Calculated properties

Q: What does OFR2 give for Zn6Ti2Sc (P6/mmm, No. 191) (remark: doubtful: it includes the strain energy of another functional's geometry)?
A: The formation energy is -0.25 eV per atom.